H interstitial in amorphous In-Ga-Zn-O (In:Ga:Zn = 2:3:1), Fermi level at the conduction band minimum, against ½H2 by HISS (remark: a learned potential made the glass; not checked against measurements) -> standard deviation of the defect formation energy across sites (q = +1) 0.24 eV, σ(E_form) over sites (q = -1, hydride only at q = -1) 0.43 eV